Simulation summary

[scalar-relativistic r²SCAN] an isolated pair of neutral F and Cr atoms, lowest electronic state found, positive if the Cr end is positive: μ(R = 0.4 Å) = 1.27 D, μ(R = 0.45 Å) = 0.92 D, μ(R = 0.5 Å) = 0.60 D, μ(R = 0.6 Å) = -0.30 D, μ(R = 0.7 Å) = -1.79 D, μ(R = 0.8 Å) = -2.96 D
[ωB97M-V without VV10//ωB97X-D3(BJ)] gaseous HfCl2(OiPr), name: dichloro(isopropoxo)hafnium: total dipole moment = 3.48 D
[ωB97M-V without VV10//ωB97X-D3(BJ)] gaseous Si(OEt)2, name: diethoxosilicon: total dipole moment = 1.92 D
[PBE0-D3(BJ)] gaseous RuCp2: permanent electric dipole moment = 0.00 D, HOMO energy level = -6.00 eV, calculated HOMO-LUMO gap = 5.85 eV, zero-point correction = 445.9 kJ mol⁻¹, S° at 298 K = 363 J/(mol K)
[PBE0-D3(BJ)] gaseous AlCl(OiPr)2: permanent dipole moment = 2.19 D, HOMO energy level = -8.10 eV, calculated HOMO–LUMO gap = 7.48 eV, ZPE correction to the electronic energy = 523.0 kJ mol⁻¹, standard molar entropy S°_m(298 K) = 484 J/(mol K), ω of the strongest IR band (harmonic) = 1211 1/cm
[PBE0-D3(BJ)] gaseous TaCl4(OSiMe3): permanent dipole moment = 4.46 D, HOMO energy level = -8.47 eV, calculated HOMO–LUMO gap = 5.35 eV, ZPE correction to the electronic energy = 316.7 kJ mol⁻¹, standard molar entropy S°_m(298 K) = 561 J/(mol K), ω of the strongest IR band (harmonic) = 982 1/cm
[PBE0-D3(BJ)] gaseous ZnCl2(py), py: pyridine: permanent dipole moment = 8.32 D, HOMO energy level = -8.05 eV, calculated HOMO–LUMO gap = 5.76 eV, ZPE correction to the electronic energy = 246.1 kJ mol⁻¹, standard molar entropy S°_m(298 K) = 411 J/(mol K), ω of the strongest IR band (harmonic) = 433 1/cm
[ωB97M-V without VV10//ωB97X-D3(BJ)] gaseous Nb(NtBu)Cl3, name: (tert-butylimido)trichloroniobium: total dipole moment = 3.02 D